Compound, Space group, Case, Functional, Remark, Specific surface energy [J m-2]
Ni3Ru5, P-6m2, "(11-20)-oriented surface, 6.6 Å film", GAM, doubtful: it includes the strain energy of another functional's geometry, 3.0
InBi, P4/nmm, "(101) surface, 10.4 Å film", PBEsol, -, 0.4
Pd4Te, P-421c, "(110) surface, 7.6 Å film", r²SCAN+SOC, doubtful: it includes the strain energy of another functional's geometry, 1.2
Sc6SeS5, C2/m, "(010)-oriented surface, 5.5 Å film", r²SCAN+SOC, doubtful: it includes the strain energy of another functional's geometry, 1.2
AlGa3BAs5, Imm2, "(100)-oriented surface, 5.8 Å film", HSE06, doubtful: it includes the strain energy of another functional's geometry, 0.8
monoclinic TiNi, -, "(001)-oriented surface, 13.9 Å film", WC, doubtful: it includes the strain energy of another functional's geometry, 1.9
Cu5Ge, Cmmm, "(100) surface, 5.5 Å film", PBEsol, -, 1.6
Fr5HF4, I4/m, "(001)-oriented surface, 9.2 Å film", HSE06, -, 0.1
HgAg2GeS3Te, Cm, "(010)-oriented surface, 4.0 Å film", HISS, doubtful: it includes the strain energy of another functional's geometry, 0.4
Sc6CN2, C2/m, "(100) surface, 20.6 Å film", LDA, doubtful: it includes the strain energy of another functional's geometry, 1.4
AlNi4Hf2Mg, P-3m1, "(10-10)-oriented surface, 3.6 Å film", HSE06, doubtful: it includes the strain energy of another functional's geometry, 2.5
Hg2Zn3Te5, Cm, "(010) surface, 8.8 Å film", r²SCAN+rVV10+SOC, doubtful: it includes the strain energy of another functional's geometry, 0.3
AlScGe, Cmcm, "(010)-oriented surface, 4.9 Å film", PBEsol, -, 1.3
Cu2La2O5, Pbam, "(010)-oriented surface, 5.2 Å film", TM, doubtful: it includes the strain energy of another functional's geometry, 0.9
Cu3Pt, I4/mmm, "(100)-oriented surface, 3.7 Å film", PET-OMat-S (machine-learned potential), -, 1.7
Ti5Co4Cu, P4/mmm, "(110) surface, 8.3 Å film", r²SCAN+rVV10, doubtful, 2.4
Pb4S3Se, Pmmn, "(100)-oriented surface, 10.5 Å film", r2SCAN, -, 0.5
GaAuTe3, P-1, "(001)-oriented surface, 12.5 Å film", LDA, doubtful: it includes the strain energy of another functional's geometry, 0.4
NiRhY4, C2/c, "(001)-oriented surface, 5.0 Å film", r²SCAN+rVV10, -, 1.1
Sn2PtPd2, Cmc2_1, "(100)-oriented surface, 4.3 Å film", PET-OMat-S (machine-learned potential), -, 0.9
AlPd6La2, P-3m1, "(10-10)-oriented surface, 9.9 Å film", PBEsol, -, 1.4
SrTiO3, P21/m, "(010) surface, 7.7 Å film", WC, doubtful: it includes the strain energy of another functional's geometry, 0.9
stannite-type HgCu2GeTe4, -, "(100)-oriented surface, 12.3 Å film", LDA, doubtful: it includes the strain energy of another functional's geometry, 0.6
CuHf2Ge, P2_1/m, "(010)-oriented surface, 3.7 Å film", PBEsol, -, 2.1
La3Bi2S, P-3m1, "(11-20) surface, 4.5 Å film", r2SCAN, -, 0.8
WCrB2, I41md, "(100) surface, 6.0 Å film", PBEsol, -, 4.1
SnPb2S3, Pmmn, "(010)-oriented surface, 18.6 Å film", rMS-RPBEl, doubtful: it includes the strain energy of another functional's geometry, 0.2
CuAu4Pd3, C2/m, "(010)-oriented surface, 10.0 Å film", HISS, doubtful: it includes the strain energy of another functional's geometry, 1.3
RuTa2, P4/mmm, "(110)-oriented surface, 9.0 Å film", r²SCAN+D3(BJ), -, 3.0
SnAg3La4, I4/mmm, "(100)-oriented surface, 8.1 Å film", PET-OMat-S (machine-learned potential), -, 0.7
scandium orthoniobate, C2/c, "(110)-oriented surface, 9.0 Å film", HSEsol, doubtful: it includes the strain energy of another functional's geometry, 1.0
Mg4RhNi, I422, "(100) surface, 9.3 Å film", PBEsol, -, 1.5